DFT results

Calculations on a-Si–Na–Al–O (17.2 at.% Si, 13.4 at.% Na, 11.3 at.% Al and 58.1 at.% O) with r²SCAN+rVV10 (remark: a learned potential made the glass; this method failed its lab check; its conductivities tend to be low) yield a thermal conductivity at 300 K from Allen-Feldman theory of 0.820 W m-1 K-1 and a thermal diffusivity coefficient at 300 K of 0.419 mm²/s.